First-principles data

cyclo[CH2CH2CH2CH2CH2CH2CH2CH] adsorbed on Rh(111) by r2SCAN+rVV10//rev-vdW-DF2 (remark: the same calculation in rev-vdW-DF2 missed its lab check; the slab's lower magnetic state isn't used) => energy of formation from CH4(g) and H2(g) 5.66 eV
N_O in amorphous In-Ga-Zn-O (In:Ga:Zn = 1:2:1), relative to half a molecule each of N2 and O2, electron chemical potential at the CBM, O site originally bonded to Ga at 1.88, 1.93 and 1.98 Å by hybrid DFT (HSE06) (remark: a learned potential made the glass; not checked against measurements, and a related check on crystals missed; one site in one model) => formation energy at charge +1 5.33 eV
Si(ads) on Ru(10-15) by optB88-vdW//rev-vdW-DF2 (remark: the same calculation in rev-vdW-DF2 missed its lab check) => energy of formation from SiH4(g) and H2(g) -2.13 eV
interstitial molecular N2 in amorphous indium zinc oxide (In:Zn = 1:1), site beside a cavity, molecular N2 when q = 0, no metal–N bond at either end, n-type limit with EF at the CBM, vs. N2 gas by DFT (r2SCAN) (remark: a learned potential made the glass; not checked against measurements; without dispersion; one site in one model) => formation energy at charge 0 0.77 eV